Simulation summary

Compound & Space group & Theory & Smallest first-neighbour distance of arsenic [angstrom] & Maximum first-shell bond length around arsenic [angstrom] \\
\hline
AsS & C2/c & rev-vdW-DF2 & 2.272 & 2.281 \\
La₄As₂SbBi & P2/m & DFT (r2SCAN) & 3.120 & 3.138 \\
Al₄Ga₂N₃As₃ & Cm & DFT (r2SCAN) & 2.306 & 2.488 \\
GaIn₅As₂Sb₄ & Cm & DFT (r2SCAN) & 2.493 & 2.701 \\
AlGa₅N₂As₄ & Cm & DFT (r2SCAN) & 2.376 & 2.524 \\